Calculations on RhSrKF6 in P312 with PBEsol (remark: without LO-TO splitting) yield a highest phonon wavenumber at q = 0 (without LO–TO splitting) of 523 cm-1.